Calculated properties

| crystal | theory | remark | result |
|---|---|---|---|
| melt-quenched amorphous 78.8ZnO–15.2In2O3–6.1Ga2O3 (mol%) | r²SCAN+rVV10 | a learned potential made the glass; this method failed its lab check; its conductivities tend to be low | AF thermal conductivity at 600 K 0.858 W m-1 K-1 |
| melt-quenched amorphous As30Sb15Ga5Se50 | r²SCAN+rVV10 | a learned potential made the glass | density (d) 4.818 g/cm3; E 19.911 GPa; ⟨CN⟩ 2.630; average bond length 2.511 Å; ΔE_form -0.133 eV/atom |